TASK gives Cl on S's site near the interface of amorphous HfO2 on monolayer MoS2 (defect depth 1.3 Å from interface 1, host monolayer MoS2) (remark: one site in one model; includes a wider rearrangement of the stack; a broken-symmetry spin state; its depth differs with its charge; the same calculation in HSE06 missed its lab check) a transition level above valence band of monolayer MoS2 (+1/-2) of 1.64 eV and a transition level above valence band of monolayer MoS2 (0/-2) of 1.66 eV.
r2SCAN+rVV10 gives an O dangling bond (backed by two Al) near the interface of amorphous Al2O3 on monolayer MoS2 (1.2 Å into the amorphous Al2O3 from interface 1) (remark: one site in one model; a metastable level in HSE06; the same calculation in HSE06 missed its lab check) a transition level above valence band of monolayer MoS2 (0/-1) of 0.14 eV.